r²SCAN gives a Zn atom (bonded to 4 O; 3.47 Å from the defect) at an O vacancy holding one H (charge +1; as H on metal; the missing O was bonded to 1 Ga and 3 Zn; nearest metals Zn at 1.9 Å, Ga at 2.0 Å, Zn at 2.0 Å, Zn at 2.4 Å and Zn at 3.1 Å) in Ga-Zn-O in the amorphous phase (Ga:Zn at. ratio 1:5) (remark: such values missed their lab check; a learned potential made the glass; the sign means little, as η is near 1) a quadrupole coupling C_Q of ⁶⁷Zn of -30.0 MHz and a field-gradient asymmetry η of 0.95.
r²SCAN with semicore states gives a Zn atom (bonded to 5 O at 1.99 to 2.21 Å) in In-Zn-O in the amorphous phase (In:Zn at. ratio 1:5) (sample 5, generated by quenching, no defect introduced) (remark: such values missed their lab check; a learned potential made the glass) a quadrupole coupling C_Q of ⁶⁷Zn of 13.2 MHz.